DFT results

formula, case, functional, result
beta-silicon nitride, Re substituting for Si, DD-RSH-CAM, distance between Re and its nearest neighbor N in the +2 charge state 1.83 Å; off-centre displacement of the Re atom at charge +2 0.12 Å; distance between Re and its nearest neighbor N in the +1 charge state 1.84 Å; off-centre displacement of the Re atom at charge +1 0.21 Å; distance between Re and its nearest neighbor N in the 0 charge state 1.89 Å; off-centre displacement of the Re atom at charge 0 0.30 Å
h-boron nitride, Re substituting for B, HSE06 hybrid DFT, distance between Re and its nearest neighbor N in the -1 charge state 1.96 Å; off-centre displacement of the Re atom at charge -1 1.38 Å; distance between Re and its nearest neighbor N in the -2 charge state 2.01 Å; off-centre displacement of the Re atom at charge -2 1.48 Å